Computed values

amorphous In-Ga-Zn-O (In:Ga:Zn = 4:2:3), H atom (of a hydroxyl; nearest O at 0.977 and 1.86 Å; its O has Zn at 1.89 Å (which has 4 O), Zn at 1.93 Å (4 O)) at interstitial H (charge +1; as a hydroxyl; nearest metals Zn at 2.4 Å, Zn at 2.5 Å, Zn at 2.6 Å, In at 2.8 Å and In at 3.6 Å) by r2SCAN (remark: such values missed their lab check, which had only other elements; a learned potential made the glass; includes a lasting rearrangement of the glass) => quadrupolar coupling C_Q(²H) 0.253 MHz, electric field gradient asymmetry parameter 0.08
TaN (tantalum(III) nitride) (P-6m2, #187), Ni diffusion via vacancies, on Ta's site, paired with a vacancy of Ta by r2SCAN (remark: not checked against measurements) => impurity–vacancy binding energy (positive if attractive) 0.57 eV
pair of neutral Tc and Au atoms in vacuum, lowest electronic state found, classical scattering by the repulsive part of the potential, Tc striking Au at rest, by laboratory energy by scalar-relativistic r²SCAN (remark: not checked against measurements) => nuclear stopping cross section at 150 eV 344 eV Å², nuclear stopping cross section at 449 eV 682 eV Å², nuclear stopping cross section at 1497 eV 1350 eV Å², nuclear stopping cross section at 4491 eV 2280 eV Å²
gas-phase dissociative ionization e⁻ + InMe3(SMe2) → InMe3 + Me2S⁺ + 2 e⁻ by ωB97M-V//ωB97X-D3(BJ) (remark: not checked against measurements) => thermochemical threshold Eth(0 K) 9.12 eV
antifluorite Rh2As by HSE06 (remark: not checked against measurements) => G/A (ballistic) across (001) 0.745 ×10¹⁵ S/m², G/A (ballistic) across (110) 0.710 ×10¹⁵ S/m², G/A (ballistic) across (111) 0.724 ×10¹⁵ S/m², orientation-averaged ballistic conductance per unit area 0.724 ×10¹⁵ S/m²
bare Mo(110), reaction MoCl5 → MoCl4* + Cl* at a full inhibitor layer of butanoic acid (bound by nPrCOOH → C4H7O* + O* + ½ H2; 3.9 per nm²), 1.54 nm² cell, gas at 10 Pa by transition-state theory on optB88-vdW//r²SCAN+rVV10 (remark: not checked against measurements; from a constrained structure, not a true saddle; other bonds change too; the adsorbed precursor is ionized, so this holds only at about one per cell; the inhibitors move aside, over an unknown barrier; the product can fall back, so it assumes a further step that takes 1 s; the top may be a constrained point on the way into the layer; with estimated vibrations) => base-10 logarithm of the per-site net rate in s⁻¹ at 250 °C, assuming no competing reactions -2.7, base-10 logarithm of the per-site net rate in s⁻¹ at 400 °C, assuming no competing reactions -5.3, base-10 logarithm of the per-site net rate in s⁻¹ at 550 °C, assuming no competing reactions -6.9
gaseous SiF(OMe)3⁺, doublet, cation of: fluorotrimethoxysilane by ωB97X-D3(BJ) => silicon–fluorine distance 1.564 Å, shortest central atom–ligand distance d(Si–O) 1.575 Å, largest Si–O separation between centre and ligand 1.751 Å, smallest F–Si–O bond angle 104 °, largest ∠F–Si–O 116 °, smallest O–Si–O valence angle 97 °
baddeleyite-type hafnium(IV) oxide, N-on-O substitution adjacent to a Ba-on-Hf substitution, charge +3, at a 3-fold site of O, C1 symmetry, atom: the defect's N, with 2 O, 2 Hf and 1 Ba as neighbours by r2SCAN => largest principal self-force constant with all other atoms frozen 62.6 eV/Å², on-site force constant along the intermediate principal axis (all other atoms fixed) 45.0 eV/Å², on-site force constant along the softest direction (all other atoms fixed) 9.84 eV/Å²
densified amorphous SiO2, one H2O molecule, at one cell's bottleneck, in a ring of 6 Si and 6 O atoms, centred 2.13 Å from the nearest atom of the undisturbed glass, closest contact H to O 1.92 Å by transition-state theory on r²SCAN+rVV10 (remark: not checked against measurements; the glass is a bond-switching model; uncertain by an order of magnitude or more; a real film may be far more permeable) => log10 P at 200 °C for that cell (dilute-gas permeability P in mol/(m·s·Pa)) -29.1, log10 P at 400 °C for that cell (dilute-gas permeability P in mol/(m·s·Pa)) -25.2, log10 P at 900 °C for that cell (dilute-gas permeability P in mol/(m·s·Pa)) -21.0
oxidation of the Ge–H bond in the SiGe cluster model GeH2(SiH3)–H by H2O2 in aqueous solution, 3 further explicit waters, etchant at 1 mol/L, one-step oxidation by DLPNO-CCSD(T)/CBS//B3LYP-D4 plus ωB97M-V/SMD solvation (remark: this method missed its lab check) => Gibbs free energy of the reactant complex relative to the separated reactants at 25 °C 30.8 kJ mol⁻¹, Gibbs free energy of activation relative to the separated reactants at 25 °C (Ge–O and H–O forming, Ge–H and O–O breaking, 4 H transferred) 139.7 kJ mol⁻¹, free energy of the product complex with respect to the isolated reactants at 25 °C -339.9 kJ mol⁻¹
wurtzite Ga0.75Sc0.25N with Al on 25% of the cation sites, stress-free, one quasi-random Ga24Sc12Al12N48 cell, uniform polarization reversal through the layered hexagonal structure by r2SCAN => Ps along c (ΔP/2) 120.3 μC/cm²
initially bare (110) surface of RuO2 after replacing 7.7 O per nm² with 2 Cl each, 1.18 nm² cell by r²SCAN+rVV10 (remark: a rebuilt layer, which a real surface needn't reach; its electronic state is in doubt) => ⟨q_Bader⟩ before modification, lifted surface Ru bonded to 5 added Cl 1.97 e, mean Bader charge of lifted surface Ru bonded to 5 Cl from the added atoms, after modification 1.52 e, average pre-modification Ru–O bond distance over the unbroken backbonds of lifted surface Ru coordinated to 5 added Cl 1.953 Å, mean d(Ru–O) of intact back bonds after modification (lifted surface Ru bearing 5 added Cl) 1.930 Å
amorphous phase of InGaZnO4 (3 K/ps quench), O atom (of a hydroxyl; neighbours Ga at 1.95 Å (which has 5 O), In at 2.14 Å (6 O); H at 0.982 Å; 0.98 Å from the defect) at interstitial H (charge +1; as a hydroxyl; nearest metals Ga at 2.3 Å, Ga at 2.7 Å, In at 2.8 Å, Zn at 2.9 Å and In at 3.0 Å) by r2SCAN (remark: such values missed their lab check; a learned potential made the glass; includes a lasting rearrangement of the glass; the sign means little, as η is near 1) => ¹⁷O C_Q 5.63 MHz, electric field gradient asymmetry parameter 0.98
tetragonal polymorph of HfO2 (P42/nmc) with cerium replacing 25% of the host cations, stress-free, one quasi-random Hf24Ce8O64 cell by r2SCAN (remark: the same calculation in r2SCAN+rVV10 missed its lab check; the tetragonal cell is distorted, and is tetragonal only on average) => energy above the polar orthorhombic phase (Pca2_1) 15.1 meV per formula unit
O_i defect in amorphous In-Ga-Zn oxide, cation ratio In:Ga:Zn = 3:2:1, at a site where it rests at charge 0 as a peroxide ion, with O bonded to In at 2.13 Å, In at 2.27 Å, and O bonded to In at 2.23 Å, In at 2.25 Å, In at 2.34 Å by HSE06 (remark: a learned potential made the glass; not checked against measurements, and a related check on crystals missed; the RPA puts such levels lower in energy; one site in one model) => (0/-2) CTL below the CBM 1.00 eV
pair of neutral H and Pd atoms in vacuum, lowest electronic state found, head-on collision, by centre-of-mass energy by scalar-relativistic Hartree-Fock (remark: not checked against measurements) => apsis of the collision at 1 eV 1.144 Å, apsis of the collision at 3 eV 1.050 Å, apsis of the collision at 10 eV 0.885 Å, apsis of the collision at 30 eV 0.704 Å, apsis of the collision at 100 eV 0.508 Å, apsis of the collision at 300 eV 0.3451 Å
HfZrO4 (P21), P on O's site, an ordered alloy, on the 2a site with 2 Zr + 1 Hf + 1 O neighbours at a mean 2.21 Å, with the pure elements as reservoirs by r²SCAN with HSE06 band edges (remark: not checked against measurements) => formation energy with the Fermi level at midgap 8.05 eV, defect charge state q (EF at midgap) 1 e
[CoF4]²⁻ in aqueous solution, tetrahedral, quartet by B3LYP-D4/C-PCM with no outer waters => zero-point energy (ZPE) 13.3 kJ mol⁻¹, harmonic Co–ligand symmetric stretching frequency 434 cm^-1, CN(Co) 4
Rh(acac)(CO) adsorbed on Si-terminated MnP-type RhSi(011) (axes b < a < c), acac: acetylacetonate by rev-vdW-DF2 (remark: this method missed its lab check) => ΔE_form (ref. Rh(s), CH4(g), H2O(g), H2(g)) 5.06 eV
Si(111) with one F on each top Si atom, etch step (*Si)3Si• + CH3F(g) → (*Si)3SiF + CH3(g) (the dangling bond taking F from CH3F), 1.15 nm² cell by rev-vdW-DF2//r²SCAN+rVV10 (remark: not checked against measurements) => binding energy of the reactant on the surface before reaction (negative if bound) -0.26 eV, ΔE_rxn (separated reactants → separated products) -0.70 eV, reaction energy to the adsorbed products, referenced to the separated reactants, excluding desorption -0.82 eV, product desorption energy 0.12 eV
N dangling bond (backed by three Al) with S in place of the N near the interface of Al2O3 on Al0.25Ga0.75N(0001), 1.3 Å into the Al0.25Ga0.75N from interface 2, the N face, (000-1), of Al0.25Ga0.75N against Al2O3 by HSE06 (remark: one site in one model; not checked against measurements) => passivation reaction energy (negative if exothermic) exchanging atoms with orthorhombic S8 and N2 molecules (Fermi level at mid-gap of Al0.25Ga0.75N) -1.20 eV
amorphous In-Ga-Zn-O (In:Ga:Zn = 1:2:1), In atom (with a share of the trapped electrons; neighbours O at 2.10, 2.17, 2.38 and 2.42 Å; nearest metal In at 2.81 Å; 3.99 Å from the defect) at interstitial H (charge -1; as a hydroxyl; nearest metals Zn at 2.3 Å, Zn at 2.4 Å, Ga at 2.5 Å, In at 2.7 Å and In at 3.0 Å) by LAK ΔSCF on r²SCAN geometries (remark: not checked against measurements; a learned potential made the glass; metals trap two of the electrons, and in HSE06 such forms are almost never as stable as charge +1; without the cell's charged background, about 0.2 eV higher per unit of positive charge) => In 3d core-level binding energy shift relative to the In average in the defect-free film -0.46 eV
aqueous cleavage of the Si-O bond of Si(CH3)3-OSi(OH)3 (a cluster model of a silylated oxide or low-k film) by HF with H3O⁺, 3 further explicit waters, etchant at 1 mol/L, its parts already together, direct path with no adduct by B3LYP-D4/C-PCM (remark: this method missed its lab check) => Gibbs energy change at 25 °C on going from the structure at the foot of the ωB97M-V barrier to the one at its top 102.1 kJ mol⁻¹
aqueous-phase ligand exchange [Ni(H2O)6]²⁺ + H2P2O7²⁻ → [Ni(H2P2O7)(H2O)5] + H2O, ligand, in any protonation state: pyrophosphate by ωB97M-V/SMD//B3LYP-D4 with no outer waters (remark: this method missed its lab check; the method's mean absolute error on like measurements is 8.1 log units) => log10 of the complex formation constant at 25 °C 11.4, ΔrG° at 25 °C -65.1 kJ mol⁻¹
a 3-atom Sn cluster on hydroxylated α-Al2O3(0001), with 15.3 bridging OH per nm², lowest form found, unreacted with the surface by rev-vdW-DF2 (remark: the same calculation in r2SCAN+rVV10 missed its lab check) => binding energy per atom relative to isolated adatoms (positive = bound) 0.95 eV, energy cost of splitting off one atom as an isolated adatom 1.19 eV
O vacancy in a stack of amorphous HfO2 and amorphous SiO2 between TiN(001) electrodes with 1.7 more O per nm², 6.5 Å from the electrode's outer plane at interface 2 (with the amorphous SiO2), in the amorphous SiO2, at a site bonded to 2 Si, 8.6×10¹³ per cm² by r2SCAN (remark: one site in one model) => defect charge state q at the Fermi level of the electrode 0.00 e, Bader electron transfer from the defect to the electrode -0.01, smallest Si-Si separation across the vacancy 2.41 Å
InP (F-43m) with Si on 6.25% of the In sites (1.2×10²¹ cm⁻³), periodic array of neutral dopants, at the undoped r2SCAN+rVV10 lattice, no spin-orbit coupling by r2SCAN (remark: the same calculation in HSE06 missed its lab check; the sampled k-points may miss some valleys) => Fermi energy measured from the top of the valence band 1.939 eV, shift of the absorption edge to higher energy 0.957 eV, m*e,opt 0.317 m₀, plasma energy Ep without background dielectric screening 2.31 eV
amorphous InZnO_x (In/Zn = 1/1), In atom (bonded to 5 O; to 6 O without the defect; 2.69 Å from the defect) at an O vacancy (charge 0; the missing O was bonded to 3 In and 1 Zn; nearest metals Zn at 1.8 Å, In at 2.0 Å, In at 2.5 Å, In at 2.7 Å and Zn at 2.8 Å) by r2SCAN (remark: such values missed their lab check, which had only other elements; a learned potential made the glass; the sign means little, as η is near 1) => ¹¹⁵In nuclear quadrupole coupling constant (C_Q) 214 MHz, electric field gradient asymmetry parameter 0.92
(2×2)-O/Ru(0001) (0.25 ML, hcp hollow), surface O atom (bonded to 3 Ru, and to Ti of the adsorbate; 0.4 Å above the adsorbate-free surface's top heavy atom; one of 2 alike) beside the adsorbed product of the step TiCl4 → TiCl3* + Cl*, coverage 0.99 per nm² by r²SCAN+rVV10 (remark: the product may have lower forms) => shortest O–Ru bond 2.17 Å, O-Ru bond length (max) 2.22 Å, r(O_surf–Ti_ads) 1.83 Å
amorphous In-Ga-Zn-O (In:Ga:Zn = 3:1:1), Zn atom (neighbours O at 1.89, 1.93, 2.05 and 2.19 Å; nearest metal In at 3.12 Å; 2.07 Å from the defect) at an O vacancy (charge +2; the missing O was bonded to 2 In, 1 Ga and 1 Zn; nearest metals Zn at 2.1 Å, In at 2.4 Å, Ga at 2.5 Å, In at 2.7 Å and Zn at 3.3 Å) by LAK ΔSCF on r²SCAN geometries (remark: not checked against measurements; a learned potential made the glass; includes a lasting rearrangement of the glass; without the cell's charged background, about 0.2 eV higher per unit of positive charge) => Zn 2p core-level binding energy shift relative to the Zn average in the defect-free film 0.44 eV
LaF3(0001), reaction La* + F* + H2O(g) → La(OH)* + HF(g) at a top La atom (originally bonded to 9 F), 1.33 nm² cell by HSE06-D3(BJ)//r²SCAN+rVV10 (remark: not checked against measurements) => ΔE of ligand uptake 0.58 eV
the gas-phase ligand exchange ScCl3 + SiH2Cl2 → ScHCl2 + SiHCl3 by transition-state theory with Eckart tunneling on r²SCAN-D4//ωB97X-D3(BJ) (remark: not checked against measurements; in ωB97M-V at 300 °C it's limited by the products' separation, so only an upper bound) => log10 k at 100 °C (high-pressure limit, k in cm³ molecule⁻¹ s⁻¹) -27.8, log10 k at 200 °C (high-pressure limit, k in cm³ molecule⁻¹ s⁻¹) -23.7, log10 k at 300 °C (high-pressure limit, k in cm³ molecule⁻¹ s⁻¹) -21.1, log10 k at 400 °C (high-pressure limit, k in cm³ molecule⁻¹ s⁻¹) -19.2